DFT results

Nb4ScC4 (I4/m, #87) by r2SCAN meta-GGA -> phonon-limited resistivity at 300 K along the best direction 9.13 μΩ cm
Sr4MnTi3O12 (R-3m), temperature: 300, grain: 50 by HSE06 hybrid DFT -> share of the heat-carrying phonons' scattering that is by four-phonon collisions at 300 K by the Boltzmann equation in HSE06 18.7 %, free path beyond which half of the heat is carried at 300 K by the Boltzmann equation in HSE06 2.7 nm, share of the lattice thermal conductivity in HSE06 at 300 K that is left in grains of 50 nm 90.6 %
B2O3-I by r2SCAN meta-GGA (remark: without LO-TO splitting) -> top optical phonon 1477 cm-1
Tl2Pd3K (P6/mmm, #191) by r2SCAN meta-GGA -> energy of formation -0.24 eV/atom
Li2Ti3NbN6 (C2/m) by r²SCAN, with independent particles -> film's extinction coefficient k at 193 nm 2.05, film's refractive index n at 193 nm 2.33, thickness for an optical density of 3 at 193 nm 51 nm
Bi8Pt3Rh (P2/m, #10) by phonons alone in r²SCAN, at 300 K -> mean free path of electrons at 300 K in r2SCAN 13.4 nm
CuNiSbS3 (P212121) by perturbation theory (r²SCAN) -> electronic permittivity, as AMSET was given it 19.6
Ag2MgGeS4 (Pc), temperature: 300 by Boltzmann equation in r²SCAN -> mean lattice thermal conductivity at 300 K by the Boltzmann equation in r2SCAN 0.60 W/(m K), lattice thermal conductivity in r2SCAN at 300 K in the worst direction 0.57 W/(m K), ratio of the lattice thermal conductivity in r2SCAN at 300 K in the best direction to that in the worst 1.1, mean width of the phonons, as a share of their frequency, in r2SCAN at 300 K 5.2 %, share of the lattice thermal conductivity that is tunnelling between modes at 300 K by the Boltzmann equation in r2SCAN 27.49 %
InPt5P (P4/mmm, #123), (111) facet by r2SCAN meta-GGA -> surface energy 1.49 J/m2
ZnCa5O6 (C2/m, #12) by Slack's formula on r²SCAN's elastic constants -> lattice thermal conductivity at 300 K by Slack's formula 12.6 W/(m K)
Ti2CH (R-3m, #166) by isotropic Eliashberg theory in PBEsol -> superconducting temperature by isotropic Eliashberg theory 1.9 K
Ca2Ge (Pnma, #62) by r²SCAN, without spin-orbit coupling, averaged at 300 K, over all directions -> mean hole mass 0.47 mₑ
In2Sc4O (I4/mmm, #139) by r2SCAN meta-GGA -> mean absorption of a small sphere in water from 400 to 700 nm 19.9 μm² per μm³
ZnSr2AsN (P21/m, #11) by r²SCAN+rVV10 -> lattice thermal conductivity along a at 300 K by the Boltzmann equation in r2SCAN 3.61 W/(m K), lattice thermal conductivity along b at 300 K by the Boltzmann equation in r2SCAN 5.68 W/(m K), lattice thermal conductivity along c at 300 K by the Boltzmann equation in r2SCAN 2.83 W/(m K), free path beyond which half of the heat is carried at 300 K by the Boltzmann equation in r2SCAN 26.3 nm, mean lattice thermal conductivity with one isotope of each element at 300 K by the Boltzmann equation in r2SCAN 4.16 W/(m K), share of the heat-carrying phonons' scattering that is by four-phonon collisions at 300 K by the Boltzmann equation in r2SCAN 7.5 %
BiAgPd2 (Fm-3m, #225), (111) facet by r2SCAN meta-GGA -> surface energy 0.97 J/m2
CaSHBr (P63mc, #186) by r²SCAN+rVV10 -> computed band gap 4.52 eV